DFT results

formula & symmetry & system & method & remark & result & lab value \\
\hline
4H-carborundum & - & iridium at the silicon position, on the hexagonal site of Si, net spin 2 μB at charge -1 and 3 μB at charge -2 & HSE06 hybrid DFT & such values missed their lab check & emission width at 0 K (hole capture at charge -2) 0.34 eV & - \\
gaseous LaMe2⁻ & - & singlet, anion of: dimethyllanthanum & ωB97M-V//ωB97X-D3(BJ) & - & electronic energy of the triplet relative to the singlet 0.53 eV & - \\
cobalt disilicide & Fm-3m & magnesium at the silicon position, rich limits set by the pure elements or spontaneous vacancies, ignoring other compounds & PBEsol on r2SCAN geometries & not checked against measurements & solution energy (Co-rich, Mg from bulk Mg) 0.83 eV; solution energy (Si-rich, Mg from bulk Mg) 1.69 eV & - \\
Mg substituting for one Mo atom 0.7 Å beneath the stepped Mo(321) surface & - & - & rev-vdW-DF2 & - & height of Mg above the clean surface's top atoms -0.20 Å; displacement of Mg from the lattice site 0.55 Å; distance from Mg to the nearest Mo 2.84 Å; Bader charge of Mg 1.31 e; largest displacement of a host atom 0.18 Å & - \\
amorphous SiO$_2$ with 4.1 OH/nm² & - & full inhibitor layer of octylphosphonic acid (bound by OctPO3H2 + OH* → PC8H18O3* + H2O), 1.45 nm² cell, 4.1 molecules per nm² & r2SCAN+rVV10 & this method missed its lab check on layers' densities and losses; one patch of a glass that a learned potential made; the slab has a lower form & mean reaction energy per molecule -0.84 eV; reaction energy of putting back the most weakly held molecule -0.85 eV & - \\
β-trisilicon tetranitride & - & iron interstitial, charge +1, 3 unpaired electrons, no free-carrier scattering, 1e20 defects/cm³ & HSE06 (partly with r2SCAN force constants) + T-matrix and Boltzmann transport & the same calculation in r2SCAN missed its lab check on dopants that give free carriers; the defect's scattering is probably a little low; leaves out scattering by the defect's spin or reorientation; this method makes the pure crystal's conductivity far too high & lattice thermal conductivity at 300 K (perpendicular to c) 99.0 W/(m K); lattice thermal conductivity at 300 K (along c) 235 W/(m K) & - \\
amorphous InGaZnO4 with 6.9 OH per nm² & - & reaction O-H* + O-Zr(NEtMe)3* → (O)2Zr(NEtMe)2* + HNEtMe (later ligand exchange; following O-H* + Zr(NEtMe)4 → O-Zr(NEtMe)3* + HNEtMe; the grafted Zr is bonded to one O and one OH of the surface), 1.16 nm² cell & HSE06-D3(BJ)//r2SCAN+rVV10 & not checked against measurements; one patch of a glass that a learned potential made & reaction energy (to the separated products, at the best site found) 0.37 eV & - \\
gas-phase electron–GaOBr collision process yielding the GaBr⁺ fragment ion, a neutral O atom and 2 free electrons & - & - & PBE0-D3(BJ)//ωB97X-D3(BJ) & not checked against measurements & thermochemical threshold energy at 0 K 12.50 eV & - \\
aqueous speciation reaction [VOF$_2$(OH)(H$_2$O)$_2$] + HF = [VOF$_3$(H$_2$O)$_2$] + H$_2$O & - & - & DLPNO-CCSD(T)/CBS//B3LYP-D4 plus ωB97M-V/SMD solvation with no outer waters & not checked against measurements, and ωB97M-V/SMD's mean absolute error on binding constants is 8.1 log units & log10 of the equilibrium constant at 25 °C 3.7 & - \\
aqueous cleavage of the Si-O bond of SiF2-O in the ring SiF2O(SiH2O)4 (a cluster model of SiO2) by F⁻ & - & 3 further explicit waters, etchant at 1 mol/L, an alternative to the lowest path found, associative path & LC-ωPBE-D3(BJ)/SMD//B3LYP-D4 & this method missed its lab check & Gibbs energy barrier at 25 °C (largest rise from the reactants or any minimum reached first) 44.6 kJ/mol & - \\
defect complex of an oxygen vacancy and an added hydrogen atom near the a-Al$_2$O$_3$/a-In$_3$GaZn$_2$O$_8$ heterointerface & - & 0.4 Å into the amorphous Al2O3 from interface 2 & HSE06 hybrid DFT & one site in one model; shallow levels aren't counted; the passivant doesn't stay bonded at the defect; a nearby site is lower; a lower state of another sort isn't counted; includes a wider rearrangement of the stack; its depth differs with its charge & stable charge with the Fermi level at the VBM of amorphous In3GaZn2O8 3 e; stable charge with the Fermi level at the CBM of amorphous In3GaZn2O8 1 e & - \\
the aqueous cleavage of the Si-C bond of SiF3-CH3 (a cluster model of a low-k organosilicate) by HF2⁻ & - & 3 further explicit waters, etchant at 1 mol/L, associative path & PBE0-D3(BJ)/SMD//B3LYP-D4 & this method missed its lab check & Gibbs energy of the product complex relative to the separated reactants (25 °C) -83.4 kJ/mol & - \\
an isolated pair of neutral V and Y atoms & - & lowest electronic state found, relative to the separate atoms & scalar-relativistic PBE0 & not checked against measurements & interaction energy (2 Å apart) -0.302 eV; interaction energy (2.2 Å apart) -0.738 eV & - \\
symmetric tilt grain boundary on the (105) plane about the [010] axis in MoSi$_2$ (C11b structure) & - & - & r2SCAN meta-GGA & not checked against measurements & work of separation 3.36 J/m² & - \\
amorphous InGaO_x (In/Ga = 1/1) & - & O atom (neighbours Ga at 1.95 Å (which has 3 O), In at 2.23 Å (6 O), In at 2.23 Å (6 O), In at 2.37 Å (6 O); 2.6 Å from the defect) at an O vacancy (charge 0; the missing O was bonded to 1 In and 2 Ga; nearest metals Ga at 1.7 Å, Ga at 1.7 Å, In at 2.5 Å, In at 2.9 Å and Ga at 3.2 Å) & HSE06 ΔSCF on r2SCAN geometries & not checked against measurements; a learned potential made the glass & core-level O 1s binding-energy shift (relative to its element's mean in the defect-free film) -0.31 eV & - \\
gaseous SeH(NHMe) & - & name: hydrido(methylamido)selenium & ωB97M-V//ωB97X-D3(BJ) & - & Se 4p share of the extra electron's orbital in the fragmented anion 98 %; root-mean-square radius of the extra electron's orbital in the fragmented anion 1.5 Å & - \\
gallium mononitride & - & germanium at the gallium position neighboring a gallium monovacancy, charge -1, spin 1/2, about Cs symmetry, nucleus: Ge with 4 N at 1.79 to 1.91 Å, part of the defect, 5.12 Å from the atom with the most spin & DD-PBE0 on HSE06 geometries & the isotropic part lacks core polarization & isotropic ⁷³Ge hyperfine coupling a 0.14 MHz; axial ⁷³Ge hyperfine coupling b (A∥ = a + 2b) -0.03 MHz & - \\
wz-AlN with a cation-site La concentration of 33.3% & - & (0001) film at +3% biaxial strain, one quasi-random Al32La16N48 cell, single domain & r2SCAN+rVV10 & not checked against measurements & elastic constant C11 159 GPa; elastic constant C12 84 GPa; elastic constant C13 98 GPa; elastic constant C33 221 GPa; elastic constant C44 52 GPa & - \\
cobalt metal & P6$_3$/mmc & neutral vacancy, ferromagnetic & RPBE & not checked against measurements & formation energy 1.80 eV & Co (fcc, Fm-3m): vacancy formation energy 1.25 eV (polycrystal, 833 to 1333 K, inferred from quenched-in internal friction, attribution to single vacancies uncertain, quenching) \\
isolated Cu adatom on a pseudomorphic Ti monolayer on Ta(110) & - & - & transition-state theory on PBEsol & not checked against measurements; the added element's arrangement is assumed & rate per path of hopping in the easiest direction (25 °C) 4.2e+08 s⁻¹; rate per path of hopping in the easiest direction (100 °C) 2.2e+09 s⁻¹; rate per path of hopping in the easiest direction (250 °C) 1.5e+10 s⁻¹; rate per path of hopping in the easiest direction (400 °C) 4.3e+10 s⁻¹ & - \\
reaction CuI* + Si(CH3)3* → Cu* + SiI(CH3)3* on Cu(111) & - & - & harmonic transition-state theory on rev-vdW-DF2 & this method missed its lab check on barriers; close to its periodic image, so may depend on the cell's size; the saddle is only one stage's, and another may be higher; DFT didn't follow the whole path & log10 of the forward rate constant in s⁻¹ (200 °C, per site at unit coverages) -2.0; log10 of the forward rate constant in s⁻¹ (300 °C, per site at unit coverages) 0.5; log10 of the forward rate constant in s⁻¹ (400 °C, per site at unit coverages) 2.3; log10 of the backward rate constant in s⁻¹ (300 °C, per site at unit coverages) 6.6 & - \\
amorphous InGaZnO$_4$ capped with amorphous SiO$_2$ & - & model's 6 O atoms bonded to two In and one Ga in the amorphous InGaZnO4 in a stack & PBEsol on HSE06 geometries & atoms' shifts narrowly missed their lab check; one small model of the interface & mean initial-state O 1s binding-energy shift (relative to the mean line inside the amorphous InGaZnO4) -0.30 eV; lowest initial-state O 1s binding-energy shift (relative to the mean line inside the amorphous InGaZnO4) -0.72 eV; highest initial-state O 1s binding-energy shift (relative to the mean line inside the amorphous InGaZnO4) 0.08 eV & - \\
gas-phase dissociation AlMe(Me-amd) → AlMe + Me-amd & - & Me-amd: N,N'-dimethylacetamidinato & ωB97M-V//ωB97X-D3(BJ) & not checked against measurements & bond dissociation energy at 0 K 3.19 eV & - \\
the Σ67 (337)[1-10] symmetric tilt grain boundary in rock-salt HfN & - & - & r2SCAN meta-GGA & not checked against measurements; may depend on the cell's size & work of separation to the crystal's plain, relaxed faces 2.86 J/m² & - \\